Calculated properties

Crystal, Space group, System, Method, Remark, Result
Cs₄AsI, P4/mmm, "P2/m-ordered, unlike-pair fraction 67%", r2SCAN meta-GGA, -, theoretical density 3.495 g/cm³; mean NN distance 3.749 Å
Cd₅Cu₃, I4mm, -, PET-MAD-S 1.6 (machine-learned potential), -, ΔHf 0.05 eV per atom
K2SnBr6, I4/m, -, r2SCAN meta-GGA, -, calculated energy gap 2.06 eV
Fe₂Co₃MnNi₂, Cmmm, -, DFT-LDA, not the ground state; doubtful, wavenumber of the lowest-lying optical phonon at the Brillouin zone centre (negative if imaginary) 166.3 1/cm
Al₂SbAs, R-3m, -, PET-OMat-S (machine-learned potential), -, elastic constant C44 25.90 GPa; Voigt-Reuss-Hill Poisson ratio ν_VRH 0.262; calculated Vickers hardness (empirical relation) 4.485 GPa; aggregate compressional wave velocity VP 4.948 km s⁻¹; transverse wave speed cT in a polycrystalline solid 2.808 km s⁻¹; θD from the mean sound velocity 307.5 K
BeGa₂Te₄, I-4, -, PBEsol+D3(BJ), -, CBM effective mass 0.49 mₑ
SrSb₄O₆Br₂, I4/mmm, -, HSE06+D3(BJ), -, V/N 16.8 Å³/atom
C₁₂H₂₀CoN₂O₁₂, C2/m, -, rVV10, -, length of lattice vector a 11.94 Å; b 9.474 Å; unit-cell edge length c 7.668 Å; theoretical density 1.702 g/cm³; mean NN distance 1.129 Å; lattice parameter β (conventional cell) 94.14 degrees
InGa₂BP₄, R3m, -, r2SCAN meta-GGA, -, compression modulus 89 GPa
SiN, Pnnm, at 8 gigapascals, DFT (PBEsol), -, V/N 11.8 Å³/atom
Cu₇Sn₃, C2/m, -, MACE-MPA-0 (machine-learned potential), -, wavenumber of the lowest-lying optical phonon at the Brillouin zone centre (negative if imaginary) 52.02 1/cm
Y₃AsS, P2₁/m, -, DFT (PBEsol), -, V/N 24.0 Å³/atom
Pt₅NiGeSi₂, I-4m2, -, r2SCAN meta-GGA, -, ΔHf -0.60 eV per atom
Sn₂TaSe₄Te₂, P3m1, -, LAK, -, calculated energy gap 0.00 eV
Bi₃InS₆, Cmc2₁, -, r2SCAN meta-GGA, -, length of lattice vector a 11.12 Å; b 13.77 Å; unit-cell edge length c 6.686 Å; theoretical density 6.063 g/cm³; mean NN distance 2.600 Å
Sc₅BiSe₄, Immm, -, PET-OMat-S (machine-learned potential), -, compression modulus 73 GPa